gas-phase dissociation Ni(vtms)(CO)2 → Ni(vtms)(CO) + CO, vtms: vinyltrimethylsilane by r²SCAN-D4//ωB97X-D3(BJ) (remark: not checked against measurements) -> bond dissociation energy at 0 K 1.82 eV
gas-phase dissociation ZrCpH → ZrCp + H by CCSD(T)//ωB97X-D3(BJ) (remark: not checked against measurements; a ground state's spin is unsure) -> bond dissociation energy at 0 K 3.27 eV
gas-phase dissociation Rh(MeCp)(C4H6) → Rh(C4H6) + MeCp, ligand: butadiene by B2GP-PLYP-D3(BJ)//ωB97X-D3(BJ) (remark: not checked against measurements) -> bond dissociation energy at 0 K 4.81 eV
gas-phase dissociation SnF4(PMe3) → SnF4 + PMe3 by B2GP-PLYP-D3(BJ)//ωB97X-D3(BJ) (remark: not checked against measurements) -> bond dissociation energy at 0 K 1.49 eV
dissociation of gaseous GaH(OH)2 into GaH(OH) and OH by r²SCAN-D4//ωB97X-D3(BJ) (remark: not checked against measurements) -> bond dissociation energy at 0 K 4.31 eV
the gas-phase dissociation SiCl4(NHMe2) → SiCl4 + HNMe2 by ωB97M-V//ωB97X-D3(BJ) (remark: not checked against measurements) -> bond dissociation energy at 0 K 0.18 eV
the gas-phase dissociation YH(OMe)2 → YH(OMe) + OCH3 by B2GP-PLYP-D3(BJ)//ωB97X-D3(BJ) (remark: not checked against measurements) -> bond dissociation energy at 0 K 4.96 eV
gas-phase dissociation Hf(MeCp)2 → Hf(MeCp) + MeCp by PBE0-D3(BJ)//ωB97X-D3(BJ) (remark: not checked against measurements; a ground state's spin is unsure) -> bond dissociation energy at 0 K 4.56 eV
the gas-phase dissociation RuEt(CO) → Ru(CO) + C2H5 by CCSD(T)//ωB97X-D3(BJ) (remark: not checked against measurements) -> bond dissociation energy at 0 K 2.57 eV
vapor-phase elimination of atomic O from WO2(OH) to give WO(OH) by CCSD(T)//ωB97X-D3(BJ) (remark: not checked against measurements) -> bond dissociation energy at 0 K 7.21 eV
gas-phase dissociation SeHPh → SePh + H by PBE0-D3(BJ)//ωB97X-D3(BJ) (remark: not checked against measurements) -> bond dissociation energy at 0 K 2.95 eV
dissociation of gaseous Fe(C2H4)(CO)3 into Fe(C2H4)(CO)2 and CO by B2GP-PLYP-D3(BJ)//ωB97X-D3(BJ) (remark: not checked against measurements; a ground state's spin is unsure; spin-contaminated) -> bond dissociation energy at 0 K 1.53 eV
gas-phase dissociation ZnH(NEt2) → ZnH + NEt2 by PBE0-D3(BJ)//ωB97X-D3(BJ) (remark: not checked against measurements) -> bond dissociation energy at 0 K 2.89 eV
vapor-phase elimination of atomic I from BF2I to give BF2 by ωB97M-V//ωB97X-D3(BJ) (remark: not checked against measurements) -> bond dissociation energy at 0 K 3.53 eV
vapor-phase elimination of atomic F from C2F5 to give C2F4, parent molecule: pentafluoroethyl radical by B2GP-PLYP-D3(BJ)//ωB97X-D3(BJ) (remark: not checked against measurements) -> bond dissociation energy at 0 K 3.11 eV
the gas-phase dissociation AlH3(NH3) → AlH2(NH3) + H by r²SCAN-D4//ωB97X-D3(BJ) (remark: not checked against measurements) -> bond dissociation energy at 0 K 3.56 eV
gas-phase dissociation AsH2(OiPr) → AsH2 + OiPr by CCSD(T)//ωB97X-D3(BJ) (remark: not checked against measurements) -> bond dissociation energy at 0 K 2.92 eV
gas-phase dissociation AlEt2Cl → AlEt2 + Cl by PBE0-D3(BJ)//ωB97X-D3(BJ) (remark: not checked against measurements) -> bond dissociation energy at 0 K 5.14 eV
gas-phase dissociation MoCl2(NMe2) → MoCl(NMe2) + Cl by B2GP-PLYP-D3(BJ)//ωB97X-D3(BJ) (remark: not checked against measurements) -> bond dissociation energy at 0 K 4.36 eV
gas-phase dissociation Mo(MeCp)(NO) → Mo(NO) + MeCp by PBE0-D3(BJ)//ωB97X-D3(BJ) (remark: not checked against measurements; a ground state's spin is unsure) -> bond dissociation energy at 0 K 3.46 eV
gas-phase dissociation AlH2(NEt2) → AlH(NEt2) + H by r²SCAN-D4//ωB97X-D3(BJ) (remark: not checked against measurements) -> bond dissociation energy at 0 K 3.44 eV
gas-phase dissociation WMe4 → WMe3 + CH3 by r²SCAN-D4//ωB97X-D3(BJ) (remark: not checked against measurements) -> bond dissociation energy at 0 K 2.88 eV
vapor-phase elimination of atomic Cl from SbCl4 to give SbCl3 by ωB97M-V//ωB97X-D3(BJ) (remark: not checked against measurements) -> bond dissociation energy at 0 K 0.87 eV
gas-phase dissociation AlH(iBu) → Al(iBu) + H by r²SCAN-D4//ωB97X-D3(BJ) (remark: not checked against measurements) -> bond dissociation energy at 0 K 2.29 eV
the gas-phase dissociation AlH(NEtMe2) → Al(NEtMe2) + H by PBE0-D3(BJ)//ωB97X-D3(BJ) (remark: not checked against measurements) -> bond dissociation energy at 0 K 2.92 eV
the gas-phase dissociation Al(NH3) → Al + NH3 by CCSD(T)//ωB97X-D3(BJ) (remark: not checked against measurements; a structure keeps a stray imaginary mode) -> bond dissociation energy at 0 K 0.48 eV
the gas-phase dissociation SBr → S + Br by PBE0-D3(BJ)//ωB97X-D3(BJ) (remark: not checked against measurements) -> bond dissociation energy at 0 K 2.64 eV
dissociation of gaseous Sn(SiCl3)Cl3 into SnCl3 and SiCl3 by PBE0-D3(BJ)//ωB97X-D3(BJ) (remark: not checked against measurements) -> bond dissociation energy at 0 K 2.52 eV
gas-phase dissociation BeMe → Be + CH3 by CCSD(T)//ωB97X-D3(BJ) (remark: not checked against measurements) -> bond dissociation energy at 0 K 2.07 eV
gas-phase dissociation Sr(C5Me5)2 → Sr(C5Me5) + C5Me5 by r²SCAN-D4//ωB97X-D3(BJ) (remark: not checked against measurements) -> bond dissociation energy at 0 K 3.13 eV
gas-phase dissociation SbCl2(OMe) → SbCl(OMe) + Cl by B2GP-PLYP-D3(BJ)//ωB97X-D3(BJ) (remark: not checked against measurements) -> bond dissociation energy at 0 K 3.53 eV
dissociation of gaseous C2F3 into CF2 and CF, parent molecule: trifluorovinyl radical by ωB97M-V//ωB97X-D3(BJ) (remark: not checked against measurements) -> bond dissociation energy at 0 K 2.67 eV